DFT results

Compound, Symmetry, Functional, Remark, ΔH_f [eV atom⁻¹]
ordered ZrIn₀.₅Al₀.₅, I4̄m2, TM, doubtful: it includes the strain energy of another functional's geometry, -0.38
CoCuSn₄, R3̄m, r2SCAN+rVV10, -, 0.02
MoCu₃RuNi₃, Pmm2, PET-OMat-S (machine-learned potential), -, 0.19
Ba2CuZn, P63/mmc, SevenNet-l3i5 (machine-learned potential), -, -0.22